Computed values

| Crystal | Symmetry | Case | Method | Remark | Result |
|---|---|---|---|---|---|
| ScNi2Sb | P63/mmc | - | SG4 | - | density of states within about 0.2 eV of the Fermi energy 0.671 states/eV per atom |
| rhombohedral Al4 Pt1 Ru1 | R-3m | (11-20)-oriented surface, 8.3 Å film | AM05 | - | density of states within about 0.2 eV of the Fermi energy 0.401 states/eV per atom |
| Rh5Zn | P4/mmm | - | r2SCAN+D3(BJ)-ATM | - | density of states within about 0.2 eV of the Fermi energy 1.200 states/eV per atom |
| Mo1 V1 | - | (001) slab, about 12 Å thick ({100} on the underlying cubic axes), with Cr for the outermost Mo | GGA-PBEsol | doubtful | density of states within about 0.2 eV of the Fermi energy 0.966 states/eV per atom; degree of spin polarisation around E_F 20.30 %; largest atomic spin magnetic moment 2.022 Bohr magnetons |
| orthorhombic Hf2 O8 Ti1 W1 | Cmm2 | (010)-oriented surface, 10.1 Å film | r²SCAN | - | density of states within about 0.2 eV of the Fermi energy 0.175 states/eV per atom |
| C2 Nb2 V1 | - | (001) slab, about 11 Å thick (on the ordered crystal's own axes), with Ta for the outermost V | GGA-PBEsol | - | density of states within about 0.2 eV of the Fermi energy 0.632 states/eV per atom |
| Ca4Sn2N | I41/amd | (001) surface, 14.3 Å film | GGA-PBEsol | - | density of states within about 0.2 eV of the Fermi energy 0.705 states/eV per atom |
| orthorhombic Cr1 V11 | Cmmm | (010)-oriented surface, 18.8 Å film | SOGGA | - | density of states within about 0.2 eV of the Fermi energy 1.608 states/eV per atom |
| Au1 Ta4 | - | (001) slab, about 11 Å thick ({110} on the underlying cubic axes), with Nb for the outermost Ta | mBEEF | - | density of states within about 0.2 eV of the Fermi energy 0.827 states/eV per atom |
| monoclinic Al3 Ca2 Ir2 | C2/m | (100)-oriented surface, 9.4 Å film | N12 | - | density of states within about 0.2 eV of the Fermi energy 0.589 states/eV per atom |
| tetragonal Cu4 Ni1 Pd1 | P4/mmm | (110)-oriented surface, 9.4 Å film | WC | doubtful | density of states within about 0.2 eV of the Fermi energy 0.503 states/eV per atom |
| orthorhombic Ga1 La1 Se2 | Cmcm | - | r²SCAN | - | density of states within about 0.2 eV of the Fermi energy 0.140 states/eV per atom |
| CrCo2Ge | Fm-3m | (110) surface, 4.0 Å film | WC | - | density of states within about 0.2 eV of the Fermi energy 1.233 states/eV per atom; degree of spin polarisation around E_F 48.10 %; largest atomic spin magnetic moment 2.468 Bohr magnetons |
| tetragonal Ni1 Si2 Ti1 | P4/nmm | (101)-oriented surface, 9.8 Å film | vdW-DF | - | density of states within about 0.2 eV of the Fermi energy 0.686 states/eV per atom |
| monoclinic Mo4 W5 | C2/m | (100)-oriented surface, 4.7 Å film | r²SCAN | - | density of states within about 0.2 eV of the Fermi energy 1.173 states/eV per atom |
| monoclinic Cd1 Sn1 Te4 Zn2 | C2/m | - | HSE | - | density of states within about 0.2 eV of the Fermi energy 0.118 states/eV per atom |
| rhombohedral Ir2 Rh1 Sc4 | R-3m | - | v2-sregTM | - | density of states within about 0.2 eV of the Fermi energy 0.578 states/eV per atom |
| SrAg2SbAs | P4/nmm | - | LDA | doubtful | density of states within about 0.2 eV of the Fermi energy 0.420 states/eV per atom |
| tetragonal Al2 Nb1 Rh1 Ru2 | P4mm | (110)-oriented surface, 4.3 Å film | GAM | - | density of states within about 0.2 eV of the Fermi energy 0.928 states/eV per atom |
| Ag2Al | C2/c | (001) surface, 11.5 Å film | GGA-PBEsol | - | density of states within about 0.2 eV of the Fermi energy 0.299 states/eV per atom |
| Mo4 Nb4 W3 | - | (110) slab, about 9 Å thick (on the ordered crystal's own axes), with Co for the outermost W | GGA-PBEsol | - | density of states within about 0.2 eV of the Fermi energy 0.941 states/eV per atom; degree of spin polarisation around E_F -10.05 %; largest atomic spin magnetic moment 0.755 Bohr magnetons |
| BaRu2O6 | P-31m | (11-20) surface, 10.6 Å film | v2-sregTM | - | density of states within about 0.2 eV of the Fermi energy 0.513 states/eV per atom |
| monoclinic Cu1 Ni1 | C2/m | (001)-oriented surface, 3.8 Å film | GGA-PBEsol | - | density of states within about 0.2 eV of the Fermi energy 1.793 states/eV per atom; degree of spin polarisation around E_F -52.19 %; largest atomic spin magnetic moment 0.267 Bohr magnetons |
| Co1 Ir3 | - | (100) slab, about 8 Å thick | HSE | - | density of states within about 0.2 eV of the Fermi energy 0.541 states/eV per atom; degree of spin polarisation around E_F -21.01 %; largest atomic spin magnetic moment 2.352 Bohr magnetons |
| Hf4 O1 | - | (010) slab, about 14 Å thick, with Zr for the outermost Hf | GGA-PBEsol | - | density of states within about 0.2 eV of the Fermi energy 0.820 states/eV per atom |
| hexagonal In3 Ir2 Mg3 Pt1 | P-62m | - | r2SCAN+SOC | - | density of states within about 0.2 eV of the Fermi energy 0.425 states/eV per atom |
| W2Co3Ni3 | R32 | - | GGA-PBEsol | - | density of states within about 0.2 eV of the Fermi energy 0.743 states/eV per atom; shear modulus (VRH average) 79.10 GPa; Young's modulus (Voigt–Reuss–Hill average) 217.1 GPa; elastic stiffness c11 396.0 GPa; elastic stiffness c12 264.5 GPa; elastic stiffness c13 207.5 GPa |
| trigonal Al2 Gd1 Si2 | P-3m1 | (11-20)-oriented surface, 4.2 Å film | r²SCAN | - | density of states within about 0.2 eV of the Fermi energy 0.386 states/eV per atom; degree of spin polarisation around E_F 7.35 %; largest atomic spin magnetic moment 6.856 Bohr magnetons |
| rhombohedral P1 Te2 Ti2 | R-3m | freestanding sheet, 3 layers | r2SCAN+D3(BJ) | - | density of states within about 0.2 eV of the Fermi energy 0.393 states/eV per atom |
| Ni4Au2Sn7 | - | (001) film, about 8 Å thick (on the ordered crystal's own axes), with Si for the outermost Sn | GGA-PBEsol | - | density of states within about 0.2 eV of the Fermi energy 0.575 states/eV per atom |
| tetragonal Mg1 Rh2 Zn2 | P4/mbm | (100)-oriented surface, 13.8 Å film | HSE | - | density of states within about 0.2 eV of the Fermi energy 0.281 states/eV per atom |
| SnMoS3Se | C2/m | sheet, 1 layer | rVV10 | - | density of states within about 0.2 eV of the Fermi energy 0.411 states/eV per atom |